r2SCAN meta-GGA run on ordered Cd0.6Hg0.4S0.2Se0.8 (space group R3m) finished: mass density = 6.351 g/cm³, mean NN distance = 2.628 Å, lattice constant a = 4.315 Å, c = 52.84 Å, mean Hg-site bond distance (CN = 4) = 2.665 Å
r2SCAN meta-GGA run on ordered Sr0.5Ca0.5F2 (space group P4/mmm) finished: mass density = 3.813 g/cm³, mean NN distance = 2.407 Å, average distance d_avg from Ca to the 8 nearest atoms = 2.393 Å, average distance d_avg from Sr to the 8 nearest atoms = 2.474 Å
r2SCAN meta-GGA run on PdB (space group P-3m1) finished: mass density = 8.788 g/cm³, mean NN distance = 2.034 Å, lattice constant a = 2.971 Å, c = 5.797 Å, mean Pd-site bond distance (CN = 4) = 2.152 Å
r2SCAN meta-GGA run on ordered In1.5Al0.5Se3 (space group R3) finished: mass density = 5.748 g/cm³, mean NN distance = 2.614 Å, lattice constant a = 6.800 Å, c = 18.29 Å, mean Se-site bond distance (CN = 4) = 2.722 Å
r2SCAN meta-GGA run on VPt2Ni2 (space group C2/m) finished: mass density = 14.41 g/cm³, mean NN distance = 2.567 Å, lattice constant a = 8.303 Å, lattice constant b = 3.690 Å, c = 5.875 Å, lattice angle β of the conventional cell = 134.4 deg
r2SCAN meta-GGA run on Rb2KPdCl6 (space group I4/m) finished: mass density = 2.961 g/cm³, mean NN distance = 2.668 Å, lattice constant a = 7.263 Å, c = 11.25 Å, average Cl nearest-neighbor distance = 2.429 Å
r2SCAN meta-GGA run on Y2TiAlC (space group P4/mmm) finished: mass density = 4.356 g/cm³, mean NN distance = 2.472 Å, lattice constant a = 4.867 Å, c = 4.260 Å, average distance d_avg from Y to the 2 nearest atoms = 2.433 Å, average distance d_avg from Ti to the 2 nearest atoms = 2.130 Å
r2SCAN meta-GGA run on YTiB4 (space group Pmmm), (1+1) SL finished: mass density = 4.811 g/cm³, mean NN distance = 2.017 Å, lattice constant a = 3.152 Å, lattice constant b = 3.538 Å, c = 5.571 Å, average distance d_avg from Y to the 12 nearest atoms = 2.604 Å
HSE06 hybrid DFT run on LiAgP2 (space group C2/m) finished: mass density = 3.789 g/cm³, mean NN distance = 2.365 Å, lattice constant a = 8.947 Å, lattice constant b = 3.238 Å, c = 5.819 Å, lattice angle β of the conventional cell = 113.2 deg
r2SCAN meta-GGA run on ReTiB2 (space group Amm2) finished: mass density = 10.69 g/cm³, mean NN distance = 2.062 Å, lattice constant a = 3.042 Å, lattice constant b = 3.139 Å, c = 8.317 Å, mean Ti-site bond distance (CN = 6) = 2.297 Å
r2SCAN meta-GGA run on GeSi7 (space group R3) finished: mass density = 3.003 g/cm³, mean NN distance = 2.330 Å, lattice constant a = 9.447 Å, c = 5.779 Å, mean Ge-site bond distance (CN = 4) = 2.420 Å
r2SCAN meta-GGA run on Zn2Cd2SeTe3 (space group Amm2) finished: mass density = 5.617 g/cm³, mean NN distance = 2.624 Å, lattice constant a = 4.376 Å, lattice constant b = 8.799 Å, c = 12.55 Å, mean Zn-site bond distance (CN = 4) = 2.624 Å
DFT (PBEsol) run on ReAlPb (space group I4mm) finished: mass density = 13.40 g/cm³, mean NN distance = 2.698 Å, lattice constant a = 3.386 Å, c = 9.089 Å, mean Pb-site bond distance (CN = 10) = 2.920 Å
HSE06 hybrid DFT run on Ba2CaSeO6 (space group Fm-3m) finished: mass density = 5.935 g/cm³, mean NN distance = 2.071 Å, lattice constant a = 8.184 Å, average distance d_avg from Ba to the 6 nearest atoms = 2.904 Å, average distance d_avg from Ca to the 6 nearest atoms = 2.290 Å
r2SCAN meta-GGA run on ScTi2PdN (space group I4/mcm) finished: mass density = 5.984 g/cm³, mean NN distance = 2.232 Å, lattice constant a = 5.697 Å, c = 8.930 Å, mean Pd-site bond distance (CN = 8) = 2.769 Å
r2SCAN meta-GGA run on AgNi7 (space group P4/mmm) finished: mass density = 9.467 g/cm³, mean NN distance = 2.452 Å, lattice constant a = 2.536 Å, mean Ni-site bond distance (CN = 12) = 2.505 Å